Calculated properties

Compound; Symmetry; Method; V/N [Å^3/atom]
BiAuSe2; P-3m1, No. 164; r²SCAN+rVV10; 24.5
Ca5GeAs2; Cmcm, No. 63; r²SCAN+rVV10; 26.7
Sm2Zn6Sb7; R-3m, No. 166; DFT (r2SCAN); 27.7
Sc3Ti3Al2Ge2; P2_1/m, No. 11; DFT (PBE); 18.4